With LAK on r²SCAN geometries, we obtain for an In atom (bonded to 5 O; 3.85 Å from the defect) at interstitial H (charge -1; as H on metal; nearest metals In at 1.8 Å, In at 2.1 Å, Zn at 2.6 Å, Ga at 3.1 Å and In at 3.2 Å) in amorphous In-Ga-Zn-O (In:Ga:Zn = 3:1:2) (remark: such values missed their lab check, which had only other elements; a learned potential made the glass; usually not the lowest form at this charge) a ¹¹⁵In quadrupole coupling C_Q (eQV_zz/h) of -336 MHz.